Relaxed structures from a DFT study of an ordered monolayer of the alcohol C8H18O (R-OH → RO* + H*, R = octyl, H* on a surface anion) on bare tetragonal SrTiO3(001), TiO2-ended

They can include metastable forms, forms that only their symmetry keeps from distorting, and reference structures, such as a clean host or a free molecule. Many lattices were held, and may come from another functional. Learned potentials proposed many of the starting structures, and made any amorphous part.

A slab (24 C, 54 H, 35 O, 8 Sr and 12 Ti atoms), relaxed in rev-vdW-DF2 with the first 20 atoms held:
133
Lattice="5.5023 0 0 0 11.0046 0 0 0 36" pbc="T T F"
O 1.368 1.44 1.019
O 4.113 1.425 1.011
O 1.376 4.192 1.007
O 4.133 4.176 1
O 1.368 6.943 1.019
O 4.113 6.927 1.011
O 1.376 9.694 1.007
O 4.133 9.678 1
Ti 2.747 2.672 1.094
Ti 5.495 5.42 1.092
Ti 2.747 8.175 1.094
Ti 5.495 10.922 1.092
Sr 5.501 2.709 2.84
Sr 2.739 5.46 2.839
Sr 5.501 8.211 2.84
Sr 2.739 10.963 2.839
O 5.492 0.015 2.94
O 2.755 2.787 2.94
O 5.492 5.518 2.94
O 2.755 8.289 2.94
O 4.036 1.295 4.85
O 4.026 6.809 4.85
Ti 2.753 8.204 4.85
O 1.289 1.473 4.922
O 4.206 4.062 4.922
O 1.283 6.985 4.902
O 4.194 9.547 4.92
Ti 2.759 2.71 4.964
O 1.447 4.222 4.991
Ti 5.493 5.465 4.991
O 1.455 9.708 4.986
Ti 5.485 10.983 4.972
Sr 2.728 0.023 6.825
Sr 5.487 2.696 6.835
Sr 5.49 8.24 6.78
O 5.429 0.072 6.882
O 2.877 2.703 6.895
Sr 2.761 5.422 6.852
O 5.408 5.636 6.917
O 2.847 8.143 6.876
O 1.199 3.978 8.611
Ti 2.725 8.297 8.669
O 1.243 9.442 8.739
O 3.943 9.824 8.717
O 1.543 1.207 8.81
O 1.673 6.749 8.828
O 4.414 1.718 9.005
Ti 2.576 2.663 8.985
O 3.899 4.51 8.991
Ti 0.225 5.484 9.021
Ti 0.002 10.843 8.981
O 4.448 7.287 9.162
H 5.052 7.934 9.59
H 4.9 2.199 9.71
H 3.454 4.869 9.79
O 2.536 2.922 10.826
O 0.306 5.496 10.826
O 5.298 10.772 10.805
H 3.233 10.858 10.95
H 0.536 2.992 11.355
H 1.324 1.394 11.521
C 4.131 10.914 11.599
C 1.474 2.48 11.665
H 0.383 7.235 11.938
H 4.137 0.919 12.055
C 0.371 6.131 12.074
H 3.939 8.852 12.231
H 1.329 5.851 12.56
H 3.772 6.177 12.584
C 4.048 9.854 12.692
H 4.565 4.613 12.817
C 4.701 5.701 12.954
C 1.704 2.762 13.146
H 1.936 10.173 13.054
H 1.785 3.85 13.32
H 4.998 9.84 13.259
H 2.666 2.316 13.46
H 5.099 2.596 13.597
C 2.878 10.138 13.636
H 0.491 1.081 13.741
C 0.552 2.165 13.958
H 3.011 0.144 14.068
C 4.907 6.007 14.437
H 2.491 8.133 14.375
H 4.995 7.098 14.6
H 0.367 5.568 14.766
C 2.737 9.135 14.781
H 2.818 5.902 14.999
H 3.672 4.358 15.074
C 3.779 5.437 15.298
H 3.713 9.027 15.295
H 0.695 9.63 15.304
C 0.639 2.353 15.471
H 0.692 3.431 15.718
H 1.581 1.907 15.846
H 4.016 2.186 15.832
C 1.68 9.552 15.804
H 4.885 0.648 15.896
C 4.952 1.714 16.191
H 1.918 10.571 16.167
H 1.313 7.591 16.651
C 3.978 5.616 16.801
H 4.055 6.693 17.041
C 1.566 8.61 17.002
H 4.946 5.164 17.099
H 1.885 5.433 17.316
H 2.775 3.909 17.361
H 2.553 8.527 17.499
H 5.041 9.129 17.531
C 2.851 4.983 17.619
C 5.012 1.805 17.714
H 3.722 0.101 18.028
H 5.072 2.866 18.024
C 0.528 9.069 18.025
H 0.447 1.334 18.071
H 2.89 1.658 18.097
H 0.771 10.1 18.344
C 3.819 1.138 18.4
H 0.187 7.128 18.962
C 3.018 5.127 19.131
C 0.438 8.162 19.25
H 3.982 4.677 19.436
H 3.087 6.199 19.391
H 1.802 3.401 19.687
H 0.91 4.937 19.655
H 1.399 8.132 19.79
C 3.931 1.127 19.924
C 1.877 4.477 19.914
H 5.17 8.51 19.958
H 4.823 0.565 20.248
H 4.022 2.15 20.324
H 3.051 0.66 20.394
H 2.016 4.582 21.002

A slab (24 C, 54 H, 35 O, 8 Sr and 12 Ti atoms), relaxed in rev-vdW-DF2 with the first 20 atoms held:
133
Lattice="-5.5023 5.5023 0 -5.5023 -5.5023 0 0 0 36" pbc="T T F"
O -6.892 -4.077 1.011
O -4.134 -4.062 1.019
O -9.629 -1.311 1.007
O -6.871 -1.326 1
O -4.126 -1.31 1.007
O -1.369 -1.326 1
O -6.892 1.425 1.011
O -4.134 1.44 1.019
Ti -5.509 -0.082 1.092
Ti -8.258 2.672 1.094
Ti -2.755 2.672 1.094
Ti -5.51 5.42 1.092
Sr -5.503 -2.794 2.84
Sr -8.266 -0.042 2.839
Sr -2.763 -0.042 2.839
Sr -5.503 2.709 2.84
O -5.512 -5.487 2.94
O -8.249 -2.715 2.94
O -2.747 -2.715 2.94
O -5.512 0.015 2.94
O -9.566 1.305 4.834
O -4.048 1.304 4.829
O -4.191 -1.44 4.904
Ti -5.496 -0.02 4.947
O -6.814 1.447 4.88
O -4.21 4.069 4.896
Ti -5.488 5.48 4.865
O -6.809 -4.059 4.991
O -6.946 -1.325 4.994
O -1.427 -1.289 5.016
Ti -8.26 2.71 4.974
Ti -2.766 2.713 4.986
Sr -5.43 -2.711 6.819
Sr -8.166 -0.02 6.835
Sr -2.821 -0.043 6.824
Sr -5.535 2.656 6.799
O -10.806 0.126 6.914
O -5.442 0.113 6.854
O -8.334 2.666 6.883
O -2.968 2.711 6.93
O -6.779 -1.522 8.549
O -6.65 4.014 8.617
O -4.006 -1.195 8.726
Ti -0.117 0.011 8.676
O -7.164 1.22 8.846
O -1.548 1.224 8.769
Ti -8.114 -2.759 8.953
Ti -5.496 -0.166 9.003
O -4.48 1.733 9.024
Ti -8.112 2.749 9.039
O -9.393 -0.906 9.065
O -4.456 -3.818 9.275
H -8.795 -0.324 9.587
H -5.033 -3.154 9.71
H -5.005 2.184 9.72
O -8.19 -2.568 10.775
O -2.333 -2.313 10.83
O -5.645 -0.385 10.784
H -1.032 -0.72 10.986
H -2.754 -0.31 11.162
C -1.999 -1.081 11.423
H -4.561 3.05 11.647
H -7.985 -0.253 11.803
H -9.746 -0.108 11.772
C -3.503 3.329 11.852
H -4.547 -1.523 12.107
C -5.44 -0.868 12.09
C -8.914 -0.678 12.223
H -6.307 -1.491 12.388
H -4.375 0.878 12.681
H -3.193 2.736 12.735
H -6.127 1.019 12.794
C -1.817 -1.162 12.94
C -5.281 0.338 13.004
H -6.114 -4.865 13.096
H -2.345 0.91 13.218
H -6.494 3.641 13.174
H -2.729 -1.592 13.39
C -1.54 0.223 13.535
C -8.932 -0.52 13.745
H -7.939 1.402 13.817
H -4.191 -3.996 13.932
H -8.093 -1.112 14.161
H -9.85 -0.988 14.151
C -8.822 0.912 14.266
C -5.203 0.065 14.502
H -4.336 -0.581 14.735
H -6.098 -0.487 14.843
H -4.211 1.944 14.86
H -5.963 2.018 15.002
C -1.44 0.26 15.064
H -5.91 -3.338 15.165
H -7.664 -3.216 15.298
C -5.086 1.392 15.254
H -0.587 -0.361 15.4
H -2.342 -0.207 15.502
C -6.795 -3.822 15.62
C -8.713 0.944 15.793
H -7.722 2.862 15.96
H -3.974 -2.557 16.117
H -7.835 0.343 16.099
H -9.59 0.429 16.232
C -8.593 2.341 16.399
C -4.961 1.298 16.771
H -4.076 0.689 17.034
H -3.967 3.202 16.974
C -6.681 -3.757 17.145
H -5.721 3.291 17.12
H -5.683 -1.839 17.209
H -5.834 0.762 17.19
H -7.434 -1.742 17.366
C -4.843 2.682 17.41
H -5.809 -4.353 17.475
H -2.062 1.262 17.603
C -6.552 -2.33 17.683
C -8.453 2.317 17.923
H -2 -1.231 18.12
H -7.562 1.721 18.191
H -3.811 -3.726 18.359
H -3.759 -1.206 18.364
C -2.846 -1.794 18.547
C -4.716 2.676 18.932
H -9.152 -0.929 19.091
C -6.412 -2.264 19.204
H -3.859 2.04 19.223
H -5.412 4.715 19.273
H -5.609 2.197 19.375
H -5.519 -2.81 19.546
C -4.542 4.081 19.51
H -2.696 -1.847 19.637
H -6.323 -1.224 19.558
H -7.285 -2.713 19.704
H -4.431 4.062 20.605

A slab (24 C, 54 H, 35 O, 8 Sr and 12 Ti atoms), relaxed in rev-vdW-DF2 with the first 20 atoms held:
133
Lattice="5.5023 0 0 0 11.0046 0 0 0 36" pbc="T T F"
O 1.368 1.44 1.019
O 4.113 1.425 1.011
O 1.376 4.192 1.007
O 4.133 4.176 1
O 1.368 6.943 1.019
O 4.113 6.927 1.011
O 1.376 9.694 1.007
O 4.133 9.678 1
Ti 2.747 2.672 1.094
Ti 5.495 5.42 1.092
Ti 2.747 8.175 1.094
Ti 5.495 10.922 1.092
Sr 5.501 2.709 2.84
Sr 2.739 5.46 2.839
Sr 5.501 8.211 2.84
Sr 2.739 10.963 2.839
O 5.492 0.015 2.94
O 2.755 2.787 2.94
O 5.492 5.518 2.94
O 2.755 8.289 2.94
O 3.993 1.258 4.877
O 1.256 1.513 4.921
Ti 2.767 2.707 4.866
O 4.238 4.005 4.902
O 3.974 6.771 4.866
Ti 2.753 8.209 4.875
O 4.25 9.504 4.927
O 1.491 4.26 4.97
Ti 5.488 5.468 5.007
O 1.248 7.041 4.952
O 1.517 9.76 4.97
Ti 0.006 10.958 5.002
O 5.45 0.021 6.9
Sr 0.036 2.738 6.862
O 2.827 2.724 6.857
Sr 2.729 5.471 6.88
O 5.39 5.587 6.873
Sr 5.471 8.217 6.916
Sr 2.782 10.996 6.868
O 2.876 8.232 6.951
Ti 2.87 2.762 8.682
O 1.289 4.014 8.666
O 1.574 1.294 8.832
O 4.28 1.546 8.824
O 3.983 4.292 8.81
O 1.477 6.777 8.757
Ti 2.579 8.213 8.759
O 1.207 9.534 8.786
Ti 0.147 0.141 9.032
Ti 0.069 5.32 9.071
O 3.807 9.9 9.079
O 4.29 7.223 9.217
H 3.227 10.556 9.525
H 4.818 7.703 9.928
O 5.463 0.159 10.912
O 0.314 5.132 10.878
H 3.487 0.751 11.201
H 1.352 3.381 11.212
H 2.21 8.779 11.172
H 0.076 9.433 11.235
H 1.654 7.071 11.344
O 0.142 8.443 11.339
H 2.306 4.886 11.384
C 1.314 4.429 11.592
C 4.476 0.82 11.703
C 1.489 8.101 11.693
H 4.731 1.899 11.759
H 4.215 10.134 13.002
C 4.364 0.22 13.099
C 1.065 4.41 13.095
H 3.905 8.01 13.195
C 1.731 8.194 13.194
H 0.107 3.896 13.304
H 3.052 6.481 13.359
H 0.993 0.26 13.462
H 2.271 2.658 13.498
H 3.175 4.176 13.5
H 0.951 5.447 13.458
H 1.708 9.253 13.507
H 3.444 0.62 13.567
C 3.028 7.541 13.677
H 0.871 7.703 13.684
C 2.219 3.716 13.821
C 0.058 0.504 14.004
H 0.103 1.588 14.223
H 5.439 9.641 15.079
C 3.139 7.624 15.201
C 2.131 3.774 15.347
C 0 10.72 15.312
H 5.278 7.361 15.42
H 4.36 5.853 15.47
H 3.159 8.688 15.508
H 2.216 7.202 15.647
H 3.378 2.045 15.698
H 1.193 3.291 15.683
H 4.26 3.575 15.665
H 2.063 4.83 15.672
H 2.128 10.768 15.677
C 4.345 6.908 15.805
H 4.565 10.969 15.847
C 3.325 3.101 16.025
C 1.191 10.97 16.233
H 1.225 1.036 16.509
H 1.163 9.047 17.224
C 4.356 6.967 17.332
C 1.172 10.118 17.503
C 3.298 3.148 17.554
H 0.075 5.209 17.638
H 0.984 6.721 17.595
H 3.419 6.52 17.722
H 4.341 8.026 17.656
H 4.536 1.401 17.81
H 5.43 2.922 17.82
H 2.364 2.68 17.923
H 3.263 4.201 17.895
H 3.296 10.232 17.859
C 0.05 6.263 17.971
H 0.23 10.3 18.058
C 4.502 2.441 18.181
C 2.359 10.396 18.424
H 2.353 0.461 18.701
H 2.411 8.465 19.441
C 0.028 6.327 19.498
C 4.49 2.438 19.709
C 2.368 9.539 19.688
H 0.048 7.372 19.849
H 0.89 5.805 19.943
H 4.613 5.863 19.898
H 3.587 1.94 20.099
H 5.366 1.908 20.117
H 4.504 3.464 20.11
H 1.456 9.708 20.285
H 3.234 9.77 20.327

A slab (8 C, 18 H, 17 O, 4 Sr and 6 Ti atoms), relaxed in rev-vdW-DF2 with the first 10 atoms held:
53
Lattice="5.5023 0 0 0 5.5023 0 0 0 36" pbc="T T F"
O 1.368 1.44 1.019
O 4.113 1.425 1.011
O 1.376 4.192 1.007
O 4.133 4.176 1
Ti 2.747 2.672 1.094
Ti 5.495 5.42 1.092
Sr 5.501 2.709 2.84
Sr 2.739 5.46 2.839
O 5.492 0.015 2.94
O 2.755 2.787 2.94
O 3.985 4.292 4.849
O 4.27 1.522 4.907
O 1.245 4.034 4.932
Ti 5.469 5.457 4.872
O 1.48 1.276 5.01
Ti 2.76 2.724 5.01
O 2.885 2.826 6.893
Sr 5.491 2.755 6.865
O 5.361 5.364 6.897
Sr 2.726 5.499 6.895
O 1.291 1.411 8.613
Ti 5.5 0.081 8.708
O 1.53 4.196 8.818
O 4.07 1.184 8.857
Ti 2.614 2.726 9.056
O 4.419 3.88 9.189
H 5.021 3.273 9.672
O 2.53 2.444 10.851
H 1.503 5.356 10.999
H 3.665 0.852 11.513
C 2.755 1.422 11.797
C 1.573 0.46 11.922
H 0.643 1.052 12.026
H 0.459 3.419 12.455
H 2.947 1.899 12.778
H 2.666 4.438 12.992
C 1.74 5.03 13.122
C 0.564 4.077 13.339
H 5.126 4.66 13.407
H 1.883 0.137 14.036
H 4.972 1.576 13.999
H 1.674 2.66 14.541
C 0.727 3.23 14.604
C 5.076 2.261 14.862
H 4.126 2.827 14.92
H 0.838 3.902 15.478
H 3.973 5.269 15.543
H 0.695 0.872 16.08
C 5.248 1.436 16.139
C 4.09 0.468 16.386
H 3.138 1.013 16.497
H 5.353 2.12 17.001
H 4.244 5.375 17.299

A slab (8 C, 18 H, 17 O, 4 Sr and 6 Ti atoms), relaxed in rev-vdW-DF2 with the first 10 atoms held:
53
Lattice="5.5023 0 0 0 5.5023 0 0 0 36" pbc="T T F"
O 1.368 1.44 1.019
O 4.113 1.425 1.011
O 1.376 4.192 1.007
O 4.133 4.176 1
Ti 2.747 2.672 1.094
Ti 5.495 5.42 1.092
Sr 5.501 2.709 2.84
Sr 2.739 5.46 2.839
O 5.492 0.015 2.94
O 2.755 2.787 2.94
O 4.231 1.496 4.841
O 1.452 1.292 4.898
O 4.015 4.256 4.933
Ti 5.5 5.486 4.874
Ti 2.781 2.708 5.006
O 1.265 4.069 5.02
Sr 2.761 0 6.853
O 5.355 0.145 6.891
O 2.815 2.615 6.892
Sr 0.024 2.758 6.888
O 1.417 4.211 8.609
Ti 0.081 5.498 8.702
O 4.205 3.959 8.808
O 1.181 1.428 8.856
Ti 2.733 2.882 9.05
O 3.876 1.07 9.184
H 3.265 0.469 9.663
O 2.465 2.968 10.846
H 5.378 3.979 11.023
H 0.894 1.825 11.542
C 1.461 2.742 11.81
C 0.493 3.918 11.94
H 1.081 4.852 12.03
H 3.457 5.029 12.498
H 1.955 2.561 12.785
H 4.488 2.828 13.038
C 5.08 3.756 13.154
H 4.71 0.371 13.426
C 4.128 4.932 13.374
H 1.638 0.534 14.069
H 0.2 3.622 14.061
H 2.725 3.834 14.605
C 3.301 4.779 14.653
C 2.34 0.435 14.919
H 2.91 1.384 14.958
H 3.987 4.67 15.516
H 5.359 1.54 15.64
C 1.541 0.275 16.213
H 0.976 4.827 16.174
C 0.576 1.434 16.469
H 1.121 2.389 16.559
H 2.242 0.178 17.063
H 0.001 1.288 17.397

A slab (8 C, 18 H, 17 O, 4 Sr and 6 Ti atoms), relaxed in rev-vdW-DF2 with the first 10 atoms held:
53
Lattice="5.5023 0 0 0 5.5023 0 0 0 36" pbc="T T F"
O 1.368 1.44 1.019
O 4.113 1.425 1.011
O 1.376 4.192 1.007
O 4.133 4.176 1
Ti 2.747 2.672 1.094
Ti 5.495 5.42 1.092
Sr 5.501 2.709 2.84
Sr 2.739 5.46 2.839
O 5.492 0.015 2.94
O 2.755 2.787 2.94
O 1.505 1.252 4.832
Ti 5.459 0.019 4.873
O 4.265 1.491 4.881
Ti 2.691 2.722 5.01
O 1.291 4.043 4.962
O 4.061 4.241 5.028
Sr 2.694 0.001 6.864
O 0.096 0.176 6.9
O 2.708 2.596 6.889
Sr 5.432 2.797 6.885
Ti 5.413 0.034 8.715
O 1.309 3.991 8.714
O 4.083 4.227 8.703
O 4.315 1.458 8.896
Ti 2.761 2.911 9.072
O 1.619 1.086 9.191
H 2.249 0.483 9.641
O 2.697 2.976 10.892
H 0.099 3.931 11.086
H 1.201 1.832 11.732
C 1.737 2.789 11.912
C 0.721 3.927 12.001
H 1.268 4.888 12.05
H 3.686 5.021 12.548
H 2.274 2.693 12.875
H 4.742 2.835 13.132
C 5.32 3.775 13.226
C 4.352 4.941 13.429
H 4.923 0.387 13.472
H 1.856 0.532 14.081
H 0.446 3.666 14.131
H 2.956 3.843 14.668
C 3.518 4.796 14.705
C 2.54 0.443 14.946
H 3.101 1.398 14.991
H 0.046 1.552 15.625
H 4.199 4.71 15.575
C 1.718 0.282 16.225
H 1.154 4.834 16.176
C 0.751 1.441 16.466
H 1.296 2.394 16.568
H 2.404 0.184 17.087
H 0.158 1.295 17.383
